Simulation summary

crystal; space group; case; theory; result
CuNbO3; R-3, rhombohedral; -; MACE-MPA-0 (machine-learned potential); softest optical mode frequency at q = 0 (negative if unstable) 70.74 cm^-1
TiZrGe; Ima2, orthorhombic; lattice fixed to that of TiNbGe; r²SCAN; ρ(300 K) 22 μΩ-cm
ordered Na2Se0.5S0.5; Pmmn, orthorhombic; 2/2 superlattice; PBEsol; "directionally averaged hole effective mass (harmonic mean) 1.468 m_0; Voigt–Reuss–Hill shear modulus 16.79 GPa; E_Hill 41.94 GPa; Poisson's ratio (Hill) 0.249; longitudinal sound velocity vl (polycrystalline) 4.657 km s⁻¹; polycrystalline shear wave velocity 2.692 km s⁻¹"
ScIn2YN4; C2/m, monoclinic; -; LDA; computed smallest direct gap 1.886 eV
AgAlSiSe4; I-4, tetragonal; uniaxial [001] strain of +1%; r²SCAN; "a-axis length 5.797 Å; unit cell dimension c 10.33 Å; volumetric mass density 4.581 g cm⁻³; nearest-neighbor distance averaged over all atoms 2.361 Å; shortest bond length from Si to its first coordination sphere 2.292 Å; maximum first-shell bond length around silicon 2.292 Å"
Ta2NiSi2; Immm, orthorhombic; -; HSE06; computed band gap 0.0 eV
TaTi2MoP4; Pmm2, orthorhombic; -; r2SCAN+D3(BJ)-ATM; V/N 15 Å³/atom
Y3Cu2Ag; P4/mmm; -; r²SCAN; ρ(300 K) 23 μΩ-cm